First-principles data

Sr2ZrTiO6 (C2/m) by PBEsol -> electron effective mass m* 0.70 m0
Ni2SnSb (P-6m2), +2.25% biaxial strain in the (11-20) plane, other dimensions held by PBEsol+DMFT -> largest paramagnetic-state d-shell local moment at long times 0.052 μB, highest instantaneous on-site magnetic moment of the d electrons 0.971 μB, quasiparticle mass enhancement factor m*/mb 1.266
Al5Co4Ta (P4/mmm), (001) in-plane biaxial strain of +1%, no out-of-plane cell relaxation by r²SCAN -> density of states N(E) averaged over approximately EF ± 0.2 eV 0.430 states/eV per atom, strain energy Es 3.452 meV/atom, average in-plane normal stress (+ tensile, − compressive) 4.337 GPa
CoCu5 (C2/m) by EAM (force field) -> Hill-averaged shear modulus GH 52.84 GPa, Young's modulus (Voigt–Reuss–Hill average) 139.9 GPa, Poisson's ratio νH in the Hill approximation 0.324, isotropic aggregate VP 4.775 km/s, polycrystalline transverse sound velocity 2.436 km/s, elastic-constant Debye temperature TD 357.9 K
ClScTe (Pmmn) by HSE06+D3 -> calculated minimum direct band gap 1.473 eV, Hill-averaged shear modulus GH 10.30 GPa, Young's modulus (Voigt–Reuss–Hill average) 26.85 GPa, Poisson's ratio νH in the Hill approximation 0.304
Ti2WPt3 (P3m1) by PBEsol (remark: doubtful: the average over energy may be far from the value at the Fermi level itself, and can even change the other way) -> density of states N(E) averaged over approximately EF ± 0.2 eV 1.102 states/eV per atom
Li2MgSi (F-43m) by HSE06 -> calculated minimum direct band gap 2.643 eV
La4In5O13 (Pbam) by r²SCAN -> mass density 7.106 g/cm³, average nearest-neighbor distance ⟨dNN⟩ 2.218 Å, a-axis lattice constant 9.980 Å, unit-cell parameter b 18.11 Å, c-axis lattice parameter 3.458 Å, mean first-shell distance ⟨R⟩ for the O site 2.345 Å
Al2O4Zn (I4_1/amd), cell parameters taken from ZnV2O4 by HSE06 -> optical absorption threshold at 10 per micron 5.548 eV, reflectance (589 nm) 8.162 %, refractive index n (λ = 589 nm) 1.800, absorption index k at 589 nm 0.000, refractive index n (λ = 193 nm) 2.036, absorption index k at 193 nm 0.233; vs lab value: unstrained Al2O4Zn (gahnite, Fd-3m): refractive index = 1.79 (at 589 nm, natural mineral)
Ni2Ta (Fd-3m) by PBEsol+DMFT -> largest paramagnetic-state d-shell local moment at long times 0.084 μB, highest instantaneous on-site magnetic moment of the d electrons 1.060 μB, quasiparticle mass enhancement factor m*/mb 1.202
Ge2SSe5Sn (Cm), (001) in-plane biaxial strain of +2.4%, no out-of-plane cell relaxation by rev-vdW-DF2 -> strain energy Es 11.50 meV/atom, average in-plane normal stress (+ tensile, − compressive) 3.141 GPa
KHCl2 (P21/m) by rev-vdW-DF2 (remark: doubtful) -> average volume per atom 25.3 Å^3/atom
AlNZr3 (Cmcm) by HSEsol -> average volume per atom 17.0 Å^3/atom
H3Li3O3W (R3) by PBEsol -> minimum optical phonon frequency ω_min at the Γ point (imaginary modes negative) 171.9 cm-1, average electronic part of the relative permittivity 3.760, mean long-wavelength refractive index 1.939, Δn (ne − no) -0.096
CdCu2In2Se5 (Cm) by PBE0 -> calculated minimum direct band gap 1.237 eV
ordered Zr0.75Ti0.25O2 (I-42m), (001) in-plane biaxial strain of +1.6%, no out-of-plane cell relaxation by HLE17 -> electron effective mass m* 3.24 m0
ordered Mg0.6Cd0.2Zn0.2Se0.2Te0.8 (Cm) by MACE-MPA-0 (machine-learned potential) -> minimum optical phonon frequency ω_min at the Γ point (imaginary modes negative) 31.65 cm-1
MnPt6In (P4/mmm), +3.6% shear strain between [110] and [001] by PBEsol -> reflectance (589 nm) 62.56 %, refractive index n (λ = 589 nm) 3.865, absorption index k at 589 nm 4.198, refractive index n (λ = 193 nm) 1.782, absorption index k at 193 nm 1.730
CrIr5 (P-62m) by r²SCAN -> a-axis lattice constant 4.710 Å, c-axis lattice parameter 4.316 Å, mass density 20.28 g/cm³, average nearest-neighbor distance ⟨dNN⟩ 2.662 Å
Sc4Ag2CuAl (R-3m) by r²SCAN -> formation energy from the elements -0.33 eV atom⁻¹
NiPd3Au2Sn8 (Pm) by PET-OMat-S (machine-learned potential) (remark: without LO-TO splitting) -> top zone-centre optical mode 183 cm-1
Li2Rb2Te4Zr (C222) by PBEsol -> average volume per atom 34.6 Å^3/atom
stannite-type Cu2SiTe4Zn, +3% isotropic strain within the (110) plane by PBEsol -> average volume per atom 27.0 Å^3/atom
GaIn5P4Sb2 (Cm), -0.8% isotropic strain within the (001) plane by r²SCAN -> average volume per atom 27.3 Å^3/atom